Y2Co2RhGe (C2/m) | WC (remark: doubtful: it includes the strain energy of another functional's geometry) | formation energy per atom: -0.55 eV/atom
KCN (Pmmn) | DFT-HSE06 | calculated band gap: 6.96 eV
NiTi (P2<sub>1</sub>/m), +1% [100] uniaxial strain | DFT (LDA) | calculated band gap: 0.00 eV [experimental value: unstrained NiTi (martensite, P21/m): band gap = 0 eV (metallic, no gap)]
KAg2SbCl6 (R-3) | DFT-r2SCAN (remark: doubtful) | hole effective mass m<sub>h</sub>* harmonically averaged over directions: 4.767 m0
Pb<sub>2</sub>STe (Pmn2<sub>1</sub>) | r2SCAN+rVV10 | mean atomic volume: 30.9 A^3/atom
ScTiAl<sub>4</sub> (F-43m), cell parameters taken from ScHfAl<sub>4</sub> | DFT-PBEsol | density of electronic states g(E) within roughly 0.2 eV on either side of the Fermi level: 0.509 states/eV per atom
phosphorus(V) fluoride (PF<sub>5</sub>) (P6<sub>3</sub>/mmc), under an applied pressure of 0.5 GPa | revM11 | calculated band gap: 15.74 eV
TiAgCu4 (F-43m), +3% shear strain between [001] and [110] | r2SCAN+SOC | density of electronic states g(E) within roughly 0.2 eV on either side of the Fermi level: 0.655 states/eV per atom | strain-induced change in total energy: 2.989 meV atom⁻¹ | shear stress: 2.371 GPa